Calculated properties

crystal; space group; case; method; remark; result
Hf2Zr2VN5; R-3m; S substituting for N (next to 3 Hf and 3 Zr), 1 in 20; HSE06; -; "net spin moment of the cell 9.741 μB; largest spin moment on one atom 2.154 μB"
AgAl7; Fm-3m; -; WC; -; density of states within about 0.4 eV of the Fermi level 0.358 states/eV per atom
AlIn₅As₂Sb₄; Pm; neutral antisite antimony on the indium sublattice (site 3 of 5), pure-element reservoirs, 24-atom supercell; HSE06; doubtful: it includes the strain energy of another functional's geometry; formation energy 1.91 eV
GaNaBr₄; Pnma; -; r2SCAN; -; "calculated widest gap near the Fermi level 4.136 eV; calculated gap between filled and empty levels 4.136 eV"